First-principles data

cubic Nb-Pt-Al compound Nb6PtAl in Pm-3, #200, Zn at the Al position (Zn_Al), 1 in every 4 substituted
functional: r2SCAN meta-GGA
energy of substitution: 0.7 eV